Pb2HgSr4 in R-3m, indium replacing lead (In_Pb), 1 in every 8 substituted / MACE-MPA-0 (machine-learned potential) / substitution energy 0.60 eV
cubic Ti2C, lanthanum replacing titanium (La_Ti), 1 in every 32 substituted / MACE-MPA-0 (machine-learned potential) / substitution energy 2.52 eV
ZnTe in P6422, Pd substituting for Zn, 1 in 12 / DFT-r2SCAN (remark: doubtful) / substitution energy 1.00 eV
ZrSi2 in C2/c, vanadium replacing zirconium, 1 in every 10 substituted / PET-OMAD-S (machine-learned potential) / substitution energy 1.56 eV
V3SiC in Cmcm, N substituting for C, 1 in 6 / r2SCAN+D3(BJ)-ATM / substitution energy -1.34 eV
Nb3In in Pm-3n, Na substituting for In, 1 in 8 / DFT (LDA) (remark: doubtful: it includes the strain energy of another functional's geometry) / substitution energy 3.48 eV
ZnNiPtHf in I-4m2, zirconium replacing hafnium (Zr_Hf), 1 in every 8 substituted / SevenNet-0 (machine-learned potential) / substitution energy 0.16 eV
CsCl-type AuCs, mercury replacing gold (Hg_Au), 1 in every 16 substituted / DFT-r2SCAN (remark: doubtful) / substitution energy 0.41 eV